First-principles data

At the HSE level, Rh on Mg's site in MgO in Fm-3m (net spin 0 μB at charge +1 and 1 μB at charge 0) shows a (+/0) level relative to the valence band maximum of 3.73 eV and a (+/0) level's depth below the conduction band minimum of 2.81 eV. At the DD-RSH-CAM level, interstitial Mn in alpha-Ga2O3 in R-3c (remark: a lower state may be missing; less sure for a partly filled d or f shell; the host's gap may be too wide; this method missed its lab check) shows a (4+/3+) level relative to the valence band maximum of 1.88 eV, a (4+/3+) level's depth below the conduction band minimum of 4.01 eV, a (3+/2+) level relative to the valence band maximum of 3.10 eV, a (3+/2+) level's depth below the conduction band minimum of 2.79 eV, a (2+/+) level relative to the valence band maximum of 5.54 eV and a (2+/+) level's depth below the conduction band minimum of 0.35 eV. According to DD-r2SCAN, As at the Zr position (As_Zr) in baddeleyite (ZrO₂) (spin magnetic moments of 0 and 1 μB in charge states +1 and 0, respectively) (remark: one charge is never the lowest (negative U)) has a (+/0) level relative to the valence band maximum of 3.19 eV and a (+/0) level's depth below the conduction band minimum of 2.82 eV. According to DD-r2SCAN, a complex of B at the C position and H in an interstitial position (B_C–Hᵢ) in 4H-SiC (quasi-cubic C site, spin moment 1 μB in charge state -1 and 0 μB in charge state -2) (remark: one charge is never the lowest (negative U); the pair isn't bound at some charges) has a (-/2-) level relative to the valence band maximum of 2.40 eV and a (-/2-) level's depth below the conduction band minimum of 1.11 eV. According to DD-RSH-CAM, Pt at the La position (Pt_La) in rhombohedral perovskite LaAlO₃ (remark: spin-orbit coupling matters here, and is left out; less sure for a partly filled d or f shell; r2SCAN misplaces the host's 4f levels; the host's gap may be too wide) has a (3+/+) level relative to the valence band maximum of 1.51 eV, a (3+/+) level's depth below the conduction band minimum of 4.90 eV, a (+/0) level relative to the valence band maximum of 2.04 eV, a (+/0) level's depth below the conduction band minimum of 4.38 eV, a (0/-) level relative to the valence band maximum of 3.21 eV and a (0/-) level's depth below the conduction band minimum of 3.20 eV. According to dielectric-dependent range-separated hybrid r2SCAN, P on Se's site in free-standing monolayer WSe2 (2H) under 2% biaxial compression (remark: depends on the cell's size; such values missed their lab check) has a (0/-) level relative to the valence band maximum of 0.81 eV, a (0/-) level's depth below the conduction band minimum of 1.86 eV and a CTL (0/-1) w.r.t. vacuum of -4.89 eV. According to HSE, substitutional Cl (Cl_C) in cubic diamond (C) (spin magnetic moments of 2 and 3 μB in charge states +1 and 0, respectively) (remark: the spin is unsure) has a (+/0) level relative to the valence band maximum of 2.69 eV and a (+/0) level's depth below the conduction band minimum of 2.61 eV. According to r2SCAN with HSE06 band edges, vanadium at the Cu position in Cu₂O in Pn3̄m (remark: spin-orbit coupling matters here, and is left out; less sure for a partly filled d or f shell; this method missed its lab check) has a (2+/+) level relative to the valence band maximum of 0.44 eV and a (2+/+) level's depth below the conduction band minimum of 1.60 eV. According to DD-RSH-CAM, Nb at the Mg position (Nb_Mg) in ordered Mg₀.₁₂₅Zn₀.₈₇₅Se in F4̄3m (atomically ordered alloy) (remark: less sure for a partly filled d or f shell; a charge may not be stable) has a (3+/2+) level relative to the valence band maximum of 0.21 eV and a (3+/2+) level's depth below the conduction band minimum of 2.99 eV. According to HSE, Sn at the Zn position (Sn_Zn) in ZnTe (spin magnetic moments of 0 and 1 μB in charge states +2 and +1, respectively) has a (2+/+) level relative to the valence band maximum of 0.73 eV and a (2+/+) level's depth below the conduction band minimum of 1.51 eV. According to r2SCAN with HSE06 band edges, Fe on Al's site in Al8SbAs7 in F-43m (an ordered alloy, on the 16e site with 3 As + 1 Sb neighbours at a mean 2.49 Å) (remark: less sure for a partly filled d or f shell; this method missed its lab check) has a (0/-) level relative to the valence band maximum of 1.16 eV and a (0/-) level's depth below the conduction band minimum of 0.49 eV. At the DD-r2SCAN level, a complex of substitutional Ga and substitutional Te (Ga_Si–Te_Si) in Si (global-minimum configuration found for each charge state) shows a (+/0) level relative to the valence band maximum of 1.00 eV, a pressure derivative of the (+1/0) level position above the valence-band maximum of -10 meV/GPa and a d(E_C − E_T)/dp, +1/0 level of -7 meV/GPa. At the r²SCAN level, a complex of Y at the Zr position and H in an interstitial position (Y_Zr–Hᵢ) in ordered Hf₀.₅Zr₀.₅O₂ in Pc (spin magnetic moments of 0 and 1 μB in charge states 0 and -1, respectively) (remark: one charge is never the lowest (negative U); one charge would lose its carrier to a band; the host itself traps this carrier about as well; this method missed its lab check) shows a (0/-) level relative to the valence band maximum of 4.57 eV and a (0/-) level's depth below the conduction band minimum of -0.11 eV. According to HISS, a Ga-on-P antisite (Ga_P) in GaP (spin magnetic moments of 1 and 0 μB in charge states -1 and -2, respectively) (remark: this method missed its lab check) has a (-/2-) level relative to the valence band maximum of 1.41 eV and a (-/2-) level's depth below the conduction band minimum of 1.13 eV. At the r²SCAN level, a complex of B at the Be position and F at the O position (B_Be–F_O) in wurtzite BeO in P6₃mc (global-minimum configuration found for each charge state) (remark: not checked against measurements) shows a (+/0) level relative to the valence band maximum of 5.49 eV, a pressure derivative of the (+1/0) level position above the valence-band maximum of 14 meV/GPa and a d(E_C − E_T)/dp, +1/0 level of 35 meV/GPa. At the HSE level, S on O's site next to a vacancy of Zn in wurtzite ZnO in P63mc (in its lowest form at each charge) (remark: not checked against measurements) shows a (+/0) level relative to the valence band maximum of 1.11 eV, a pressure derivative of the (+1/0) level position above the valence-band maximum of -29 meV/GPa and a d(E_C − E_T)/dp, +1/0 level of 45 meV/GPa. According to dielectric-dependent range-separated hybrid r2SCAN, vanadium on Mo's site beside O on S's site in free-standing monolayer 2H-MoS2 (remark: a charge is only barely stable; such values missed their lab check) has a (+/0) level relative to the valence band maximum of 0.14 eV, a (+/0) level's depth below the conduction band minimum of 2.62 eV and a CTL (+1/0) w.r.t. vacuum of -6.52 eV. At the r²SCAN level, O_i in a-In-Ga-Zn-O (In:Ga:Zn = 2:1:1) (at the position where it settles into a peroxide moiety at charge 0, one O threefold coordinated by In at 2.25, 2.27 and 2.28 Å, the other twofold at 2.15 and 2.59 Å) (remark: a learned potential made the glass; not checked against measurements, and a related check on crystals missed; one site in one model) shows a (0/2-) level relative to the valence band maximum of 0.24 eV. At the r2SCAN with HSE06 band edges level, Bi on Zn's site in MgZnO2 in Pmc21 (an ordered alloy) (remark: spin-orbit coupling matters here, and is left out; an unsure finite-size correction; the host's gap may be too narrow) shows a (2+/+) level relative to the valence band maximum of 0.74 eV and a (2+/+) level's depth below the conduction band minimum of 3.13 eV. At the r2SCAN+rVV10 + SOC level, an adatom of As on free-standing monolayer 2H-WS2 (remark: such values missed their lab check) shows a (+/0) level relative to the valence band maximum of 0.15 eV, a (+/0) level's depth below the conduction band minimum of 1.56 eV, a CTL (+1/0) w.r.t. vacuum of -5.57 eV, a (0/-) level relative to the valence band maximum of 1.64 eV, a (0/-) level's depth below the conduction band minimum of 0.07 eV and a CTL (0/-1) w.r.t. vacuum of -4.08 eV. According to DD-r2SCAN, an In-on-P antisite (In_P) in InP (spin magnetic moments of 3 and 2 μB in charge states +1 and 0, respectively) has a (+/0) level relative to the valence band maximum of 0.69 eV and a (+/0) level's depth below the conduction band minimum of 0.78 eV. According to HISS, W on Hf's site next to interstitial H in monoclinic HfO2 in P21/c (net spin 2 μB at charge +1 and 1 μB at charge 0, in a metastable form at charge +1) (remark: this method missed its lab check) has a (+/0) level relative to the valence band maximum of 4.20 eV and a (+/0) level's depth below the conduction band minimum of 2.38 eV. According to HISS, a vacancy of Si next to interstitial H in alpha-quartz SiO2 in P3221 (net spin 1 μB at charge 0 and 0 μB at charge -1, in a metastable form at charge -1) (remark: this method missed its lab check) has a (0/-) level relative to the valence band maximum of 4.68 eV and a (0/-) level's depth below the conduction band minimum of 4.30 eV. At the DD-r2SCAN level, a complex of B at the Ga position and a missing Ga atom (B_Ga–v_Ga) in GaN (global-minimum configuration found for each charge state) (remark: the spin is unsure; not checked against measurements) shows a (0/-) level relative to the valence band maximum of 1.69 eV, a pressure derivative of the (0/-1) level position above the valence-band maximum of -2 meV/GPa and a d(E_C − E_T)/dp, 0/-1 level of 40 meV/GPa.